orthorhombic ordered Cs2AgP0.5As0.5 [Amm2] by MS1 -> cell volume per atom 37.1 Å^3/atom
HgPbSe2 [P-4m2] by N12-SX -> cell volume per atom 34.6 Å^3/atom